Calculated properties

Formula, Symmetry, System, Method, Remark, DOS within ~0.4 eV of EF [states/eV per atom]
Nb2MoReS8, Pmm2, "neutral Mo-on-Nb antisite (site 1 of 2), 24-atom cell", r2SCAN+D3(BJ), doubtful, 0.133
InGa2PSb2, P3m1, "neutral P vacancy, 24-atom cell", PBE, -, 0.207
HfZrTiN3, P3m1, "F incorporated on the N sublattice (next to 3 Ti and 3 Zr), on 1 of 12 sublattice sites", PBE, -, 0.378
Janus PtSSe, -, -, PBE+D3(BJ), doubtful, 0.198